DFT results

* tetragonal LaFeGa₆ in P4/mmm, tetragonal: r²SCAN volume 18.5 Å³ per atom
* Ca3Si2As4 in P21/c: HSE06 calculated band gap 1.43 eV
* CoWO3F2 in Cmcm: r2SCAN+U energy of formation -2.25 eV per atom
* V2O3 in P-1: r2SCAN+U elastic constant (C11) 285 GPa, elastic constant (C12) 121 GPa, elastic constant (C13) 141 GPa, elastic constant (C22) 317 GPa, elastic constant (C23) 154 GPa, elastic constant (C33) 316 GPa
* tetragonal Cr₂RhIr in I4/mmm, tetragonal: r²SCAN calculated band gap 0.00 eV
* hexagonal Zr₂Sb in P6̄2m, hexagonal: r²SCAN resistivity times mean free path along worst axis 27.2 ×10⁻¹⁶ Ω m²
* rhombohedral PbMn₄S₈ in R3̄m, rhombohedral: r²SCAN site moments (Pb) 0.07 μB
* orthorhombic Cu₄Ge₃SiO₁₂ in Pmm2, orthorhombic: r2SCAN+U+rVV10 electrons per atom (filled shells, Cu 3d) 9.2, band centre from the valence band top (filled shells, Cu 3d) -3.14 eV, electrons per atom (filled shells, Ge 4s) 0.5, band centre from the valence band top (filled shells, Ge 4s) -8.07 eV, electrons per atom (filled shells, Ge 4p) 1.0, band centre from the valence band top (filled shells, Ge 4p) -5.01 eV